{"compound": "Zr in place of Hf at the head-to-tail 90° domain wall on (011) in polar orthorhombic (Pca21) HfO2", "system": "a twin that exchanges b and c, by the operation (a,c,b), charge 0, defect at (0, 0, 0) of the non-polar parent's cell, one defect per 74 Å² of wall", "method": "r²SCAN+rVV10", "shortest zirconium bond at the most stable domain-wall position [Å]": 2.04, "Bader charge of Zr at its most stable site at the domain wall [e]": 2.69, "shortest bond distance around Zr in the more stable domain [Å]": 2.03, "net Bader charge of Zr in the lower-energy domain [e]": 2.69}